First-principles data

* a-InGaZnO4 at a low density of 5.24 g/cm³, Zn atom (neighbours O at 1.94, 2.06 and 2.17 Å; H at 1.61 Å; nearest metal Zn at 2.89 Å; 1.61 Å from the defect) at an O vacancy holding two H (charge 0; as two H on metals; the missing O was bonded to 2 Ga and 2 Zn; nearest metals Ga at 1.8 Å, Zn at 2.1 Å, Ga at 2.7 Å, Zn at 2.7 Å and Zn at 3.6 Å): HSE06 on r2SCAN geometries (remark: such values missed their lab check; a learned potential made the glass; includes a lasting rearrangement of the glass) nuclear quadrupole coupling constant C_Q of ⁶⁷Zn 25.9 MHz, EFG asymmetry parameter η 0.78